First-principles data

hybrid DFT (HSE06) gives CaLa2CBi [P4/mmm] a formation energy of -0.6 eV per atom.